First-principles data

Calculations on orthorhombic SrSnO₃ [Pnma] (carriers: holes) with HSE06 yield a minimum vertical separation between the two highest valence bands near the VBM (HSE06) of 0.00 eV. With r2SCAN, we obtain for monoclinic CsRbSeO₄ [C2/m] an E_f of -1.52 eV atom⁻¹. Calculations on Ag3PS4 [I-42m] with HSE06+D3 yield an E_f of -0.24 eV atom⁻¹. Calculations on HgCd3Se4 [C2/m] with r2SCAN yield a high-frequency relative permittivity of 7.79.